First-principles data

transition-state theory on HSE06-D3(BJ)//r²SCAN+rVV10 run on a-Al₂O₃ surface covered with fluorine at 7.2 atoms/nm², reaction MoF6 → MoF5* + F*, 1.11 nm² cell, gas at 10 Pa (remark: r2SCAN+rVV10 missed its lab check on sticking probabilities; a lower, reacted state exists; includes a rearrangement of the surface; one patch of a glass that a learned potential made; the product can fall back, so it assumes a further step that takes 1 s; the slab has a lower form) finished: log10(net TOF / s⁻¹) at 150 °C, without competing reactions = 1.9, log10(net TOF / s⁻¹) at 250 °C, without competing reactions = 1.8, log10(net TOF / s⁻¹) at 350 °C, without competing reactions = 1.7, log10(net TOF / s⁻¹) at 450 °C, without competing reactions = 1.1
ωB97M-V/SMD//B3LYP-D4 run on Si-Si bond cleavage by aqueous HF₂⁻ in the Si(OSiH₃)₂(SiH₃)-SiH₃ cluster model of silicon beneath its native oxide, 3 further explicit waters, etchant at 1 mol/L, associative path (remark: this method missed its lab check) finished: ΔG_RC relative to isolated reactants (T = 25 °C) = 32.8 kJ mol⁻¹, G_rel of the 1st TS (forming Si–F bond, 25 °C, zero at separated reactants) = 39.1 kJ mol⁻¹, Gibbs free energy of the first intermediate (adduct) relative to the separated reactants at 25 °C = 33.7 kJ mol⁻¹, ΔG_TS2 (Si-Si breaking, T = 25 °C, relative to the free reactants) = 56.6 kJ mol⁻¹, Gibbs free energy of the second intermediate (bond cleaved, new group on the central atom) relative to the separated reactants at 25 °C = 42.0 kJ mol⁻¹, ΔG(TS3, 2 H transfers) vs. separated reactants at 25 °C = 52.9 kJ mol⁻¹
r²SCAN-D4//ωB97X-D3(BJ) run on gas-phase dissociative attachment (e + MnCl(CO)₄ → CO + MnCl(CO)₃⁻) (remark: not checked against measurements; the double hybrid and the other functionals disagree) finished: reaction threshold energy from thermochemistry at 0 K = -1.18 eV
LAK on r²SCAN geometries run on amorphous phase of In-Ga-Zn-O with 1:1:2 cation stoichiometry, Zn atom (bonded to 4 O at 1.95 to 2.04 Å), defect-free, quenched sample 4 (remark: such values missed their lab check; a learned potential made the glass) finished: zinc-67 quadrupolar coupling C_Q = 17.8 MHz
CCSD(T)//PBE0-D3(BJ) run on the gas-phase reaction GaBr3 + H2S → GaBr2(SH) + HBr (remark: not checked against measurements; the saddle lies below the separated products; the barrier from the reactants' complex may be much higher) finished: one-step barrier height in enthalpy at 298 K with respect to the free reactants = 26.0 kJ mol⁻¹
PBEsol on r²SCAN geometries run on ScAl₃ (space group Pm-3m, #221), substitutional Ta on the Sc site at a superlattice intrinsic stacking fault on the (111) plane, with a shift of 1/3[-1-12] (remark: not checked against measurements; the reference site may not be converged) finished: segregation energy at the site closest to the fault plane (negative = bound) = 0.035 eV, minimum segregation energy among sites near the fault, negative if attractive = -0.052 eV
G0W0 from r²SCAN + r²SCAN relaxation energies run on GaN, bismuth atom occupying a gallium lattice site (remark: spin-orbit coupling matters here, and is left out; the host's gap may be too narrow; not converged with the cell's size; not checked against measurements) finished: trap level E_t − E_v (2+/+) = 1.35 eV, trap level E_t − E_v (+/0) = 2.07 eV
transition-state theory on PBE0-D3(BJ) run on gas-phase reaction ZnMe(OiPr) → ZnHMe + Me2CO (remark: not checked against measurements) finished: base-10 logarithm of the high-pressure limiting rate constant (in s⁻¹) at 200 °C = -1.7, base-10 logarithm of the high-pressure limiting rate constant (in s⁻¹) at 300 °C = 1.0, base-10 logarithm of the high-pressure limiting rate constant (in s⁻¹) at 400 °C = 2.8
RPBE run on 3-atom Ti cluster on bare distorted cubic TaN(100), lowest form found, unreacted with the surface (remark: the same calculation in r2SCAN+rVV10 missed its lab check; rests on an intact structure that is metastable against reacting with the surface; a soft, vacancy-free slab, unlike the real crystal) finished: energy gain per atom on clustering of isolated adatoms (positive if clustering is favorable) = 0.71 eV, detachment energy of one atom to an isolated adatom = 1.02 eV, E/atom above the bulk metal = 0.92 eV, E_b/n relative to isolated gas-phase atoms (positive = bound) = 3.89 eV
RPBE ΔSCF on r²SCAN+rVV10 geometries run on clean Ir(111), surface Ir atom (bonded to H and 9 Ir, and to P of the adsorbate; 0.2 Å above the adsorbate-free surface's top heavy atom) beside reacted PH3 (split into PH2 (on Ir) and H (on Ir)), coverage 0.98 per nm² (remark: its lab check passed, but had no case like this; other products may be lower) finished: Ir 4f7/2 XPS peak position on a Fermi-referenced binding-energy scale calibrated with one measured line = 60.63 eV, Ir 4f7/2 BE shift from the substrate signal = -0.18 eV
r²SCAN+rVV10 run on amorphous HfO₂ with 6.7 OH/nm², reaction O-H* + HfCp(NMe2)3 → O-Hf(C5H5)(NMe2)2* + HNMe2 (HfCp(NMe2)3 = (cyclopentadienyl)tris(dimethylamido)hafnium) at a full inhibitor layer of methanesulfonic acid (bound by MeSO3H + OH* → CH3SO3* + H2O; 4.2 per nm²), 1.19 nm² cell (remark: not checked against measurements; a product has no bond to the surface, and might desorb; a surface atom is drawn up, over an unknown barrier; one patch of a glass that a learned potential made) finished: energy of the adsorbed products relative to the separated reactants = 0.38 eV, ΔE, separated reactants → separated products = 0.47 eV
r²SCAN+rVV10 run on polar orthorhombic (Pca21) ZrO2 with Be on 9.38% of the cation sites and compensating vacancies on 4.69% of the O sites, stress-free, one quasi-random Zr29Be3O61 cell (remark: a more distorted form of the stress-free polar phase is lower) finished: V per cation = 33.79 Å^3, mean anion polar displacement (fluorite reference) = 0.184 Å